Computed values

We ran SevenNet-l3i5 (machine-learned potential) on La2Ni2Al (Immm) (remark: without LO-TO splitting) and found that its highest Γ-point phonon frequency is 264 cm-1.
When In₅As₄Sb (I4̄, #82) is calculated with GFN1-xTB (tight binding) (remark: without LO-TO splitting), the highest Γ-point phonon frequency is 227 cm-1.
We ran HSEsol on the yttrium tin sulfide Y₂SnS (R3̄m, #166) (fixed Y₂GeS cell) (remark: without LO-TO splitting) and found that its highest Γ-point phonon frequency is 289 cm-1.
We ran HSE06 on TaIr₅ intermetallic (Cmmm, #65) (+0.75% (001) biaxial strain) (remark: without LO-TO splitting) and found that its highest Γ-point phonon frequency is 214 cm-1.
When CuAl2-type In₂Cu (I4/mcm, #140) (+1.5% shear, axes [001] and [100]) is calculated with HISS (remark: without LO-TO splitting), the highest Γ-point phonon frequency is 174 cm-1.
When LaYSeTe (R3m) is calculated with HSE06 (remark: without LO-TO splitting), the highest Γ-point phonon frequency is 202 cm-1.
When InAlZn₂ intermetallic (P4/mmm, #123) is calculated with BEEF-vdW (remark: without LO-TO splitting), the highest Γ-point phonon frequency is 210 cm-1.
When ThSe₂Cl₂ (C2/m, #12) ((001) biaxial strain, ε∥ = +3%, ε⊥ = 0) is calculated with MACE-MPA-0+D3(BJ) (machine-learned potential) (remark: without LO-TO splitting), the highest Γ-point phonon frequency is 243 cm-1.
When BaPt₃Ag₂ intermetallic (P6/mmm, #191) (fixed BaPt₃Cu₂ cell) is calculated with LDA (remark: without LO-TO splitting), the highest Γ-point phonon frequency is 329 cm-1.
When BiSbSeTe₂ (C2/m, #12) is calculated with r²SCAN+D3(BJ) (remark: without LO-TO splitting), the highest Γ-point phonon frequency is 171 cm-1.
We ran r2SCAN on Sr₂MnTeO₆ (I4/m, #87) (remark: not the ground state; without LO-TO splitting) and found that its highest Γ-point phonon frequency is 682 cm-1.
When Mg₂SiGeO₆ (C2/m, #12) is calculated with r2SCAN (remark: without LO-TO splitting), the highest Γ-point phonon frequency is 792 cm-1.
We ran r2SCAN on BaAu2PbTe4 (I222) (on the lattice of BaAu2GeTe4) (remark: without LO-TO splitting) and found that its highest Γ-point phonon frequency is 181 cm-1.
When TaWN2 (Cmc21) is calculated with PBEsol (remark: without LO-TO splitting), the highest Γ-point phonon frequency is 601 cm-1.
When the rubidium sodium cadmium phosphide RbNaCd₂P₂ (P4mm, #99) is calculated with PBEsol (remark: without LO-TO splitting), the highest Γ-point phonon frequency is 257 cm-1.
When CaMgAsCl (R3̄m, #166) is calculated with rVV10 (remark: without LO-TO splitting), the highest Γ-point phonon frequency is 280 cm-1.